Calculated properties

Zr transport along the Σ11 (113)/[1-10] symmetric tilt grain boundary in face-centred cubic Rh by RPBE (remark: the same calculation in r2SCAN missed its lab check) → excess energy of Zr on a substitutional site over the most favorable Zr configuration there 0.00 eV, energy of substitutional Zr paired with an Rh-site vacancy, relative to the lowest-energy Zr state there 0.77 eV